crystal & system & theory & remark & result \\
\hline
H-covered Si(001)-2×1 & reaction GeCl2(g) + H* → GeHCl2* (insertion in a surface bond) at a surface Ge atom next to Ge, 2.36 nm² cell & transition-state theory on HSE06-D3(BJ)//r2SCAN+rVV10 with a CCSD(T) cluster correction & not checked against measurements & log10 of the rate constant (s⁻¹) for reaction from the adsorbed state at 800 °C 6.9; log10 of the rate constant (s⁻¹) for reaction from the adsorbed state at 1000 °C 7.8 \\
gas-phase reaction InBr3(PMe3) → InBr3 + PMe3 & - & CCSD(T)//PBE0-D3(BJ) & - & ΔH_diss(298 K) of the bond 135.1 kJ/mol \\
H loss from cyclo[CH2CH2CH2CH2CHCH]* to the surface, giving cyclo[CH2CH2CH2CHCHCH]* + H*, on Mo(110) & - & r2SCAN+rVV10//rev-vdW-DF2 & not checked against measurements & reaction energy for separately adsorbed reactants and products -0.61 eV \\
reaction Ti(CH3)Cl3* + Al* → Ti(CH3)Cl2* + AlCl* on Al-terminated γ-TiAl(110) & - & optB88-vdW//rev-vdW-DF2 & this method puts whole depositions too far uphill & reaction energy for separately adsorbed reactants and products -0.36 eV \\
one Y atom on free-standing pristine monolayer 1T-TiS2 & where it lands & r2SCAN+rVV10 & this method missed its lab check & out-of-plane distance from the center plane of the sheet 2.78 Å \\
amorphous Ga-Zn-O with Ga:Zn = 2:1 & O atom (neighbours Ga at 1.77 Å (which has 3 O), Zn at 1.96 Å (5 O), Zn at 1.99 Å (4 O); 2.62 Å from the defect) at an O vacancy holding two H (charge +1; as two H on metals; the missing O was bonded to 2 Ga and 1 Zn; nearest metals Zn at 1.8 Å, Ga at 1.9 Å, Ga at 2.2 Å, Ga at 3.0 Å and Ga at 3.3 Å) & HSE06 on r2SCAN geometries & a learned potential made the glass; the structure isn't a minimum in HSE06; this form is never the stable one in HSE06 & l = 0 component of the spin population in the atom's PAW augmentation sphere 0.002 electrons; p component of the local spin magnetization in the PAW sphere 0.075 electrons \\
Janus H-WSTe monolayer (Te-W-S, S facing up) on a single WSe2 layer in AbA BaB registry & sites lettered from the bottom, anions in capitals, strained to a common lattice & optB86b-vdW & not checked against measurements & electrostatic potential difference (vacuum above minus vacuum below) -1308.0 mV; interlayer shear frequency ω_S in the rigid-layer model 17.1 1/cm; interlayer breathing mode frequency in the rigid-layer approximation 26.4 1/cm \\
H interstitial close to the Si(001)/Si3N4 interface & 1.3 Å into the amorphous Si3N4 from interface 2, bonded to 1 N at charge +1, bonded to 1 Si at charge -1, Fermi level at the VBM of Si, against H2 molecules & HSE06 hybrid DFT & one site in one model; not checked against measurements & E_form(q = +1) -1.21 eV \\
clean (111) surface of copper & butanethiol adsorbed, 0.88 nm² cell & r2SCAN+rVV10 & - & energy change on adsorption of the intact molecule (negative if bound) -1.14 eV \\
pristine rhodium (111) substrate & N atom (bonded to 2 C and Si) of intact adsorbed SiH(NMe2)3, coverage 1.01 per nm² & r2SCAN+rVV10 & partly dissociated, with a bond stretched by over 18%; at best metastable, as a reacted form is lower & N-C bond distance 1.44 Å; N-Si bond distance 1.76 Å; vertical offset Δz from the highest non-H atom of the pre-adsorption surface 3.6 Å \\
unsupported (011) nanosheet comprising 8 cationic layers of orthorhombic Pca21-Hf0.5Zr0.5O2 & polar axis c, Hf and Zr in alternate planes, with 1 × (O replaced by 2 F) on each face per 37 Å² cell, faces named by its polarization as cut & r2SCAN+rVV10 & not checked against measurements; the film left that phase as it relaxed, and what it became depends on the search & effective coordination number (ECoN) of cation layer 7 from the positive polar face 6.9; effective coordination number (ECoN) of cation layer 8 from the positive polar face 5.7 \\
substitutional N on the O site in amorphous Ga-Zn-O (Ga:Zn = 1:1) & at an O site originally bonded to Ga at 1.83 Å, Ga at 1.88 Å, Zn at 1.99 Å & DD-PBE0 & a learned potential made the glass; not checked against measurements, and a related check on crystals missed; a single hole may be bound too weakly; one site in one model & U_eff 0.35 eV \\
gas-phase dissociative ionization e⁻ + InH2(OiPr) → InH2⁺ + OiPr + 2 e⁻ & - & ωB97M-V//ωB97X-D3(BJ) & not checked against measurements & thermodynamic threshold (T = 0 K) 10.04 eV \\
ZB AlN containing 16.7% zinc and 8.33% tantalum (cation basis) & stress-free, one quasi-random Al36Zn8Ta4N48 cell & HSE06 on r2SCAN+rVV10 geometries & not checked against measurements & energy above the wurtzite phase 97.5 meV per formula unit \\
bare Si(001) slab with the (2×1) reconstruction & band of the antisymmetric Si-H stretch of SiH2 bonded to C and Ge (one mode per cell) at the reacting site after the step SiH3CH3(g) → SiH2CH3* + H* (at neighbouring atoms of two dimers in one row (bare Si and bare Ge)), 2.4 nm² cell & rev-vdW-DF2 & the product may have lower forms & ⟨d⟩ of the stretching bonds 1.496 Å \\
cerium-doped HfO2 in the polar Pca2_1 phase, Ce on 6.25% of cation sites & (111) film at +3% biaxial strain, one quasi-random Hf30Ce2O64 cell & DFT-LDA & not checked against measurements & lattice parameter a 5.265 Å; b-axis lattice parameter 5.074 Å; lattice parameter c 5.076 Å \\
clean TiN(100) surface & surface Ti atom (bonded to 5 N, and to Cl of the adsorbate; 0.1 Å below the adsorbate-free surface's top heavy atom; one of 3 alike) beside intact adsorbed Si(nPr)Cl3, coverage 0.86 per nm² & RPBE ΔSCF on r2SCAN+rVV10 geometries & its lab check passed, but had no case like this; its calibration, in a metal, may not carry over; at best metastable, as a reacted form is lower; a bond of the surface opens & Ti 2p3/2 binding energy (referenced to the Fermi level, calibrated to one measured line) 454.82 eV \\
amorphous SiO2 with 4.1 OH/nm² & band of the Si-O stretch of OH bonded to Si (mixed with the bend of OH bonded to Si; the higher in wavenumber of 2 such; one mode per cell) at the reacting site before the step O-SiHCl2* + H2O → O-SiHCl(OH)* + HCl (earlier: SiHCl3 binds at O-H and loses Cl as HCl), 1.5 nm² cell & GGA-PBEsol & not checked against measurements; one small patch, and a learned potential made the glass & I_IR per cell (E ⊥ surface) 98 km/mol \\
amorphous InGaZnO4 quenched at 3 K/ps & O atom (of a hydroxyl; neighbours In at 2.08 Å (which has 6 O), In at 2.16 Å (5 O); H at 0.981 Å; 0.98 Å from the defect) at interstitial H (charge -1; as a hydroxyl; nearest metals Ga at 2.4 Å, Ga at 2.4 Å, In at 2.6 Å, In at 2.7 Å and In at 2.9 Å) & LAK on r2SCAN geometries & such values missed their lab check; a learned potential made the glass; metals trap two of the electrons, and in HSE06 such forms are almost never as stable as charge +1; the sign means little, as η is near 1 & ¹⁷O C_Q 6.51 MHz; asymmetry parameter η of the electric field gradient tensor 0.99 \\
SiI + Cl⁻ channel of DEA to gaseous SiClI & - & ωB97M-V//ωB97X-D3(BJ) & not checked against measurements & thermodynamic threshold (T = 0 K) 0.81 eV \\
(CH3)3CNH2* on Si-terminated t-WSi2(112) & - & detailed balance with unit sticking on rev-vdW-DF2 & this method missed its lab check on binding energies & log10(k_des/s⁻¹) at 200 °C 3.3; log10(k_des/s⁻¹) at 300 °C 5.7; log10(k_des/s⁻¹) at 400 °C 7.3 \\
AlCl3 on freestanding 1L-MoS2 & coverage 0.72 per nm², intact & r2SCAN+rVV10 & not checked against measurements; counts from the monomer, though the vapour can be largely dimers & E_ad (negative values indicate attraction to the surface) -0.75 eV \\
gas-phase protolysis MoOCl4 + CH3CH(CH3)OH → MoO(CH3CH(CH3)O)Cl3 + HCl & - & PW6B95-D3(BJ)//ωB97X-D3(BJ) & the same calculation in ωB97M-V missed its lab check on transition metals' reaction enthalpies & ΔH_rxn at 298 K -39.5 kJ/mol \\
aqueous cleavage of the Si-N bond of SiCl(OH)2-NHSiH3 (a cluster model of nitride with leftover Cl) by HF with H3O⁺ & 3 further explicit waters, etchant at 1 mol/L, its parts already together, associative path & PBE0-D3(BJ)/SMD//B3LYP-D4 & this method missed its lab check; ωB97M-V's Si-N barriers are far below those from measured etch rates & effective activation Gibbs energy at 25 °C (maximum rise above the lowest preceding minimum, reactants included) 50.1 kJ/mol; log10 of the per-bond transition state theory rate in s⁻¹ at 25 °C with 1 M preformed etchant complex 4.0 \\
single chromium adatom on suspended monolayer WS2 (1H polytype) without defects & - & r2SCAN+rVV10 & not checked against measurements; assumes that the spin changes freely & E_b for penetration through the sheet, from the landing site 3.64 eV \\
AlBr3 adsorbed on W(110) & - & optB88-vdW//rev-vdW-DF2 & the same calculation in rev-vdW-DF2 missed its lab check; a pose with a barely broken bond is lower; some starts fell apart, so it may be short-lived & adsorption energy, with more negative values meaning stronger binding -2.70 eV; formation energy, ΔE_form, using solid Al, HBr gas and H2 gas as references -5.96 eV \\
Sc substituting for Al paired with O substituting for N at the 180° domain wall on (21-30) in wurtzite AlN & an IDB* with a kink every 2½ cells, whose step moves those kinks, charge +1, defect at (0.333, 0.667, 0) and (0.667, 0.333, 0) of the non-polar parent's cell, one defect per 82 Å² of wall & r2SCAN on r2SCAN+rVV10 geometries & not checked against measurements; uncorrected for its images' field, which can attract the wall & easier-direction activation barrier for a domain-wall step across the defect 0.376 eV; migration barrier for the domain-wall step through the defect, harder direction 0.378 eV; E_a for domain-wall motion past the defect (overall, easy direction) 1.294 eV; overall activation energy for the domain wall to cross the defect, harder direction 1.303 eV \\
an N dangling bond (backed by two Si and one Ga) near the interface of Si3N4 on the polar faces of GaN & 1.3 Å into the amorphous Si3N4 from interface 1, the Ga face, (0001), of GaN against Si3N4, total charge 0, reaction: N• + H2 → N-H + H & r2SCAN meta-GGA & one path at one site in one model; the H2 is bound to the site; the released atom ends up bonded, not free; a doubtful saddle; no saddle lies above both ends; not checked against measurements & E_TS − E_FS 0.43 eV \\
theta-Al2O3 & O vacancy (V_{O}), in its lowest form at each charge & HSE06 hybrid DFT & the supercell may bias an open shell's anisotropy; a charge isn't stable at this strain; not checked against measurements & Fermi level above E_V at which the stable charge state changes between 0 and -1, with +2% biaxial strain in the (001) plane 6.443 eV \\
step in which adsorbed NH3 and adsorbed Cl react to give adsorbed NH2 and adsorbed HCl on Al/Ir-terminated IrAl(110) & - & r2SCAN+rVV10//rev-vdW-DF2 & the same calculation in rev-vdW-DF2 missed its lab check; a lower minimum lies just before the saddle & E_a relative to separately adsorbed reactants 1.43 eV \\
a-TiO2 & reaction Ti-O + HF → Ti-F + H-O of one molecule with one Ti-O bond, at one 1.79 Å bond picked for a low product, with the attacked Ti bonded to 5 O, and the leaving O to 2 Ti at an angle of 138° to the bond & r2SCAN+rVV10 & a learned potential made the glass; other bonds change too & zero-point vibrational energy correction for the pre-reactive complex with respect to the separated molecule and glass 0.07 eV \\
unsupported (111) nanosheet comprising 5 cationic layers of orthorhombic Pca21-ZrO2 & polar axis c, at +3% biaxial strain, bare & r2SCAN on r2SCAN+rVV10 geometries & not checked against measurements & energy of the corresponding bulk at the same strain with respect to unstrained monoclinic (P21/c) bulk 98.3 meV per cation; vacuum level difference between the polar faces (positive minus negative) -0.38 eV \\